Computed values

* AgCrSSe (R3m), +0.5% uniaxial strain along [0001]: PET-OMat-S (machine-learned potential) volume 20 Å³ per atom
* tin silicide Sn$_{5}$Si$_{7}$ (Cm, #8), (001)-plane biaxial strain: +1%: PET-OMAD-S (machine-learned potential) volume 26 Å³ per atom